Within transition-state theory on rev-vdW-DF2//r2SCAN+rVV10, bis(ethylcyclopentadienyl)ruthenium adsorbed on a full inhibitor layer of 1-octanethiol (bound by OctSH → C8H17S* + ½ H2; 5.7 per nm²), less one molecule per cell, on clean Ru(0001) (10 Pa gas pressure, 1.57 nm² cell) (remark: not checked against measurements; the reference layer relaxed to a lower form; with estimated vibrations) is found to have a log₁₀ of the equilibrium fractional surface coverage of the undissociated molecule at 250 °C, reactions excluded of -10.5.